* InAlAsSb (R3m), -1.5% uniaxial strain along [0001]: PBE+D3(BJ) average volume per atom 28.9 Å³/atom
* CuBiAsCl (P3m1, no. 156): PET-MAD-S 1.6+D3(BJ) (machine-learned potential) lowest Γ-point phonon frequency excluding acoustic modes (imaginary reported as negative) 34.73 cm-1
* Ge$_{2}$SnSiO$_{8}$ (Immm, no. 71): MACE-MPA-0 (machine-learned potential) lowest Γ-point phonon frequency excluding acoustic modes (imaginary reported as negative) 102.6 cm-1
* ReSSe, two-dimensional structure: revPBE (remark: without LO-TO splitting) highest phonon wavenumber at q = 0 (without LO–TO splitting) 360 cm-1